DFT results

SF4/cubic TaN(100) adsorption system (bare surface, distorted), coverage 0.65 per nm², reacted: split into S (on Ta) and 4 × F (on Ta), 4 S-F bonds opened by rev-vdW-DF2 (remark: the same calculation in r2SCAN+rVV10 missed its lab check; the thin slab distorts; the surface is metastable, as it has a lower form) -> E_ads for reactive adsorption from the gas phase (negative if exothermic) -12.38 eV
SiH2Cl2 adsorbed on bare Ru(0001), coverage 0.99 per nm², reacted: split into SiCl2 (on Ru) and 2 × H (on Ru), 2 Si-H bonds opened by r2SCAN+rVV10 (remark: this method missed its lab check) -> E_ads for reactive adsorption from the gas phase (negative if exothermic) -3.57 eV
HfI4 on amorphous SiO2 with 4.1 Si-CH3 groups/nm², coverage 0.69 per nm², reacted: split into HfI3 (on O) and I (on Si), 1 Hf-I bond opened by HSE06-D3//r2SCAN+rVV10 (remark: not checked against measurements; one small patch, and a learned potential made the glass; other products may be lower) -> E_ads for reactive adsorption from the gas phase (negative if exothermic) -1.55 eV
GaMe3 adsorbed on Si0.5Ge0.5(100)-(2×1), with one H on each dimer atom, coverage 0.82 per nm², reacted: split into GaC2H6 (on Ge) and CH3 (on Si), 1 Ga-C bond opened by ωB97M-V//r2SCAN+rVV10 (remark: not checked against measurements; one random arrangement of the alloy; other products may be lower) -> E_ads for reactive adsorption from the gas phase (negative if exothermic) -0.89 eV
atomic Cl adsorbed on GaN(0001), with H on three in four of the top Ga atoms, coverage 0.95 per nm², reacted: on 1 Ga, H2 came loose from the slab, and in the surface 2 Ga-H bonds opened and 1 H-H bond formed by HSE06-D3//r2SCAN+rVV10 (remark: not checked against measurements; the slab has an unscreened polarization field; other products may be lower) -> E_ads for reactive adsorption from the gas phase (negative if exothermic) -2.45 eV
SiCl4 adsorbed on fluorinated wurtzite ZnO(0001), with 5.6 bridging F per nm², coverage 0.92 per nm², reacted: split into SiCl3 (on F) and Cl (on Zn), 1 Si-Cl bond opened by RPBE-D3//r2SCAN+rVV10 (remark: not checked against measurements; the slab has an unscreened polarization field; other products may be lower) -> E_ads for reactive adsorption from the gas phase (negative if exothermic) -1.61 eV
Co(0001) with adsorbed MoCl5 and no other surface species or termination layer, coverage 1.19 per nm², reacted: split into MoCl4 (on Co) and Cl (on Co), 1 Mo-Cl bond opened by r2SCAN+rVV10 (remark: this method missed its lab check; other products may be lower) -> E_ads for reactive adsorption from the gas phase (negative if exothermic) -5.34 eV
Sn(NMe2)4 adsorbed on amorphous HfO2 with 6.7 OH per nm², coverage 0.84 per nm², reacted: SnC8H25N4 (with H from the surface, on Hf and O) by ωB97M-V//r2SCAN+rVV10 (remark: not checked against measurements; one small patch, and a learned potential made the glass; other products may be lower) -> E_ads for reactive adsorption from the gas phase (negative if exothermic) -2.52 eV
PCl3 on mono-H-terminated Si(100)-(2×1), both dimer atoms carrying one H each, coverage 0.85 per nm², reacted: split into PCl2 (on Si) and Cl (on Si), 1 P-Cl bond opened by RPBE-D3//r2SCAN+rVV10 (remark: not checked against measurements; other products may be lower) -> E_ads for reactive adsorption from the gas phase (negative if exothermic) -0.94 eV
Ir(111) with adsorbed HfI4 and no other surface species or termination layer, coverage 0.98 per nm², reacted: split into HfI3 (on Ir) and I (on Ir), 1 Hf-I bond opened by r2SCAN+rVV10 (remark: this method missed its lab check; other products may be lower) -> E_ads for reactive adsorption from the gas phase (negative if exothermic) -4.55 eV
HfCl4 on AlN(0001), top Al atoms three-quarters OH-terminated and one-quarter H2O-terminated, coverage 1.00 per nm², reacted: split into HfCl3 (on O) and Cl (unbound), 1 Hf-Cl bond opened by HSE06-D3//r2SCAN+rVV10 (remark: not checked against measurements; the slab has an unscreened polarization field; the surface is metastable, as it has a lower form; other products may be lower) -> E_ads for reactive adsorption from the gas phase (negative if exothermic) -2.68 eV
SiHMe3 adsorbed on bare bixbyite In2O3(111), coverage 0.56 per nm², reacted: split into SiC3H9 (on O) and H (on O), 1 Si-H bond opened by rev-vdW-DF2//r2SCAN+rVV10 (remark: not checked against measurements; electrons probably enter the slab's conduction band, so it's sensitive to the cell and method; other products may be lower) -> E_ads for reactive adsorption from the gas phase (negative if exothermic) -3.41 eV
H2O adsorbed on bare Mo(110), coverage 0.89 per nm², reacted: split into OH (on Mo) and H (on Mo), 1 O-H bond opened by RPBE (remark: the same calculation in r2SCAN+rVV10 missed its lab check; other products may be lower) -> E_ads for reactive adsorption from the gas phase (negative if exothermic) -1.46 eV
Ni(100) with adsorbed H2S and no other surface species or termination layer, coverage 1.04 per nm², reacted: split into S (on Ni) and 2 × H (on Ni), 2 S-H bonds opened by vdW-DF2 (remark: the same calculation in r2SCAN+rVV10 missed its lab check; other products may be lower) -> E_ads for reactive adsorption from the gas phase (negative if exothermic) -2.44 eV
(3-dimethylaminopropyl)dimethylindium adsorbed on bare Cu(111), coverage 1.14 per nm², reacted: split into InC6H15N (on Cu) and CH3 (on Cu), 1 In-C and 1 In-N bonds opened by r2SCAN+rVV10 (remark: this method missed its lab check; other products may be lower) -> E_ads for reactive adsorption from the gas phase (negative if exothermic) -1.94 eV
SiCl4 on bare TiO2 anatase (101), coverage 0.86 per nm², reacted: split into SiCl3 (on O and Ti) and Cl (on Ti), 1 Si-Cl bond opened by r2SCAN+rVV10 (remark: not checked against measurements; other products may be lower) -> E_ads for reactive adsorption from the gas phase (negative if exothermic) -1.64 eV
HF/α-Al2O3(0001), hydroxylated (terminal OH: 5.1 nm⁻², bridging OH: 5.1 nm⁻²), coverage 0.73 per nm², reacted: split into F (on Al) and OH2 (with OH from the surface, unbound), 1 F-H bond opened by ωB97M-V//r2SCAN+rVV10 (remark: not checked against measurements; other products may be lower) -> E_ads for reactive adsorption from the gas phase (negative if exothermic) -1.37 eV
HBr adsorbed at the bare (110) facet of GaAs, coverage 0.74 per nm², reacted: split into Br (on Ga) and H (on As), 1 Br-H bond opened by RPBE-D3//r2SCAN+rVV10 (remark: the same calculation in r2SCAN+rVV10 missed its lab check; other products may be lower) -> E_ads for reactive adsorption from the gas phase (negative if exothermic) -1.09 eV
HF adsorbed on hydroxylated β-Ga2O3(010), with 5.8 terminal OH and 5.8 bridging OH per nm², coverage 0.73 per nm², reacted: split into F (on Ga) and OH2 (with OH from the surface, unbound), 1 F-H bond opened by rev-vdW-DF2//r2SCAN+rVV10 (remark: not checked against measurements; other products may be lower) -> E_ads for reactive adsorption from the gas phase (negative if exothermic) -1.03 eV
TMSCl on clean MgO(100), coverage 0.71 per nm², reacted: split into SiC3H9 (on O) and Cl (on Mg), 1 Si-Cl bond opened by HSE06-D3//r2SCAN+rVV10 (remark: not checked against measurements; other products may be lower) -> E_ads for reactive adsorption from the gas phase (negative if exothermic) -1.32 eV
RuCpEt(CO)2 adsorbed on amorphous Si3N4 with 4.3 NH2 and 4.3 NH per nm², coverage 0.86 per nm², reacted: 1 of its C on 1 N, 1 of its O on 1 Si, inserted into a surface bond, and in the surface 1 Si-N bond opened by rev-vdW-DF2//r2SCAN+rVV10 (remark: not checked against measurements; one small patch, and a learned potential made the glass; the surface is metastable, as it has a lower form; other products may be lower) -> E_ads for reactive adsorption from the gas phase (negative if exothermic) -0.83 eV
MoO2Cl2 on mono-H-terminated Ge(100)-(2×1), both dimer atoms carrying one H each, coverage 0.78 per nm², reacted: its Mo on 1 Ge, 1 of its O on 1 Ge, inserted into a surface bond, and in the surface 1 Ge-Ge bond opened by RPBE-D3//r2SCAN+rVV10 (remark: not checked against measurements; other products may be lower) -> E_ads for reactive adsorption from the gas phase (negative if exothermic) -0.36 eV
XeF2 adsorbed on amorphous InGaZnO4 with 6.9 OH per nm², coverage 0.86 per nm², reacted: split into Xe (unbound), F (on Ga and Zn) and F (on Ga), 2 Xe-F bonds opened by RPBE-D3//r2SCAN+rVV10 (remark: not checked against measurements; one small patch, and a learned potential made the glass; the surface is metastable, as it has a lower form; other products may be lower) -> E_ads for reactive adsorption from the gas phase (negative if exothermic) -1.21 eV
TiCl4/monoclinic ZrO2(001) adsorption system, bare surface, coverage 0.93 per nm², reacted: split into TiCl3 (on O and Zr) and Cl (on Zr), 1 Ti-Cl bond opened by RPBE-D3//r2SCAN+rVV10 (remark: not checked against measurements; the surface is metastable, as it has a lower form; other products may be lower) -> E_ads for reactive adsorption from the gas phase (negative if exothermic) -2.86 eV